Calculated properties

Mo(110), with half a layer of O in threefold hollows (2×1), surface Mo atom (bonded to H, O and 10 Mo; 1.1 Å below the adsorbate-free surface's top heavy atom) beside intact adsorbed SiH4, coverage 0.89 per nm² by RPBE ΔSCF on r2SCAN+rVV10 geometries (remark: its lab check passed, but had no case like this; at best metastable, as a reacted form is lower) -> Mo 3d5/2 BE (vs. E_F, one-point calibration to experiment) 228.00 eV, Mo 3d5/2 chemical shift referenced to the substrate's own Mo 3d5/2 line 0.11 eV